Computed values

Calculations on tetragonal Sc2SbTe5 [I4/mmm, No. 139] with r2SCAN+rVV10 yield a ρ of 6.05 g/cc, an energy above the lowest-energy combination of other phases of 283 meV/atom, a crystal binding energy relative to isolated atoms of 3.63 eV per atom and a D(EF) of 0.67 per eV per atom.

With the RPA on the volume (on r2SCAN's orbitals), we obtain for orthorhombic FeLiGeO4 [C222_1, No. 20] a RPA equilibrium volume of 12.97 Å3/atom.

Calculations on Cu2HfO5 [P1] with r2SCAN meta-GGA (remark: the magnetic order is undecided) yield a maximum on-site magnetic moment of 0.60 Bohr magnetons, a saturation magnetic polarisation Js of 0.06 T and a modulus of the electron spin polarization P(EF) of 3 %.

Calculations on cubic Fe4MnTi [F-43m, No. 216] with r2SCAN meta-GGA yield a formation enthalpy of -0.12 eV per atom.